First-principles data

Formula; Space group; Case; expt.; Method; Remark; Result
C14H14Cl2ZnN2O; P-1; -; -; DFT (LDA); doubtful; reciprocal of the direction-averaged inverse hole effective mass 2.069 m0
Cd7Se3Te4; R3m; -; -; PBEsol+D3; doubtful: the gap is so narrow that the bands may be inverted; reciprocal of the direction-averaged inverse hole effective mass 0.153 m0
Pb2ZrO4; I4/mmm; -; -; MS1; doubtful; reciprocal of the direction-averaged inverse hole effective mass 0.540 m0
C10H2F4O2Te; P-1; -; -; r2SCAN+rVV10; doubtful; reciprocal of the direction-averaged inverse hole effective mass 5.970 m0
C16H10HgN4O2; P-1; -; -; rVV10; -; reciprocal of the direction-averaged inverse hole effective mass 1.665 m0
KBaAs; F-43m; -; -; DFT-r2SCAN; doubtful; reciprocal of the direction-averaged inverse hole effective mass 1.274 m0
KCO2H; Cmcm; -; -; DFT-r2SCAN; -; "reciprocal of the direction-averaged inverse hole effective mass 2.618 m0; median optical excitation energy 13.05 eV"
In5GaP3As3; Cm; -; -; DFT-r2SCAN; -; reciprocal of the direction-averaged inverse hole effective mass 0.109 m0
CdPbO2; Pmm2; under 8 GPa; -; DFT (LDA); doubtful; reciprocal of the direction-averaged inverse hole effective mass 1.531 m0
C4H4Cl2; P-1; under 4.5 GPa; -; rVV10; doubtful; reciprocal of the direction-averaged inverse hole effective mass 1.770 m0
Ag3AsS4; Pmn2_1; +1% (100) biaxial strain; -; DFT-r2SCAN; -; "reciprocal of the direction-averaged inverse hole effective mass 0.943 m0; energy difference ΔE with respect to the unstrained lattice 1.049 meV atom⁻¹; average in-plane normal stress (+ tensile, − compressive) 0.774 GPa"
TlAuSe; Cmcm; fixed KAuSe cell; -; DFT-r2SCAN; doubtful; reciprocal of the direction-averaged inverse hole effective mass 0.591 m0
Mg4SSe3; Pmm2; -; -; GLLB-SC; doubtful; reciprocal of the direction-averaged inverse hole effective mass 1.017 m0
ZnTe; P6_422; under biaxial strain of -3.6% in the (11-20) plane, other dimensions fixed; unstrained ZnTe (phase not stated): hole mass = 0.6 m_e (weighted average); WC; -; "reciprocal of the direction-averaged inverse hole effective mass 0.163 m0; energy difference ΔE with respect to the unstrained lattice 31.05 meV atom⁻¹; average in-plane normal stress (+ tensile, − compressive) -5.845 GPa"
NbOI2; C2/m; -; -; r2SCAN+D3(BJ); doubtful; reciprocal of the direction-averaged inverse hole effective mass 1.700 m0
PbHg2ZnTe4; I-4; -; -; SG4; -; "reciprocal of the direction-averaged inverse hole effective mass 0.637 m0; c11 44.37 GPa; c12 33.78 GPa; c13 34.52 GPa; c33 48.81 GPa"
CsTlLi2Br4; I-42m; -; -; DFT (LDA); -; reciprocal of the direction-averaged inverse hole effective mass 1.497 m0
CdSnCl6; R-3; -; -; optB88-vdW; -; "reciprocal of the direction-averaged inverse hole effective mass 1.134 m0; isotropic shear modulus μ (Hill approximation) 14.95 GPa; aggregate Young's modulus Y (VRH) 39.09 GPa; c11 52.33 GPa; c12 22.93 GPa"
RbHg2ScTe4; I222; +1.5% shear strain between [010] and [100]; -; DFT-PBEsol; -; "reciprocal of the direction-averaged inverse hole effective mass 1.148 m0; energy difference ΔE with respect to the unstrained lattice 0.319 meV atom⁻¹; shear stress 0.185 GPa"
C14H16N2S6; P-1; under 4 GPa; -; r2SCAN+D3(BJ); doubtful; reciprocal of the direction-averaged inverse hole effective mass 1.089 m0
SeO2; P2_12_12_1; under 2 GPa; -; r2SCAN+D3(BJ); doubtful; reciprocal of the direction-averaged inverse hole effective mass 4.210 m0
Au2MoO4; Fd-3m; -; -; LDA+U; -; reciprocal of the direction-averaged inverse hole effective mass 2.298 m0
Si2H2Cl4; P2_1/c; +1.5% [001] uniaxial strain; -; DFT-HSE06; doubtful; reciprocal of the direction-averaged inverse hole effective mass 7.580 m0
CsMg3CdP3; Pmm2; fixed CsMg3CdAs3 cell; -; r2SCAN+D3(BJ); doubtful; reciprocal of the direction-averaged inverse hole effective mass 1.215 m0
Mg3Cd2HgSe6; P3m1; under 8 GPa; -; TASK; -; reciprocal of the direction-averaged inverse hole effective mass 0.465 m0
PbTa2O6; P4/mmm; -; -; HLE17; -; reciprocal of the direction-averaged inverse hole effective mass 1.244 m0
LiLaSe2; R-3m; -; -; AM05; -; "reciprocal of the direction-averaged inverse hole effective mass 0.773 m0; isotropic shear modulus μ (Hill approximation) 23.56 GPa; aggregate Young's modulus Y (VRH) 58.91 GPa; c11 84.09 GPa; c12 26.04 GPa"
CsKNa2Mg4As4; I4mm; -; -; DFT-r2SCAN; doubtful; reciprocal of the direction-averaged inverse hole effective mass 0.665 m0
Al2Te3; I4_1md; -; -; DFT-PBEsol; -; "reciprocal of the direction-averaged inverse hole effective mass 0.372 m0; median optical excitation energy 4.432 eV"
Sr2GeO2Te2; C2/m; under 1.5 GPa; -; DFT-r2SCAN; -; reciprocal of the direction-averaged inverse hole effective mass 0.368 m0
ScGeSbS4; R3m; -; -; rev-vdW-DF2; doubtful: the gap is so narrow that the bands may be inverted; reciprocal of the direction-averaged inverse hole effective mass 0.404 m0
TiO2-B; -; shear strain of +4.5% between the [001] and [010] directions; unstrained TiO2 (anatase, I41/amd): hole mass = 0.8 m_e; DFT-PBEsol; -; "reciprocal of the direction-averaged inverse hole effective mass 3.756 m0; energy difference ΔE with respect to the unstrained lattice 4.383 meV atom⁻¹; shear stress 2.636 GPa"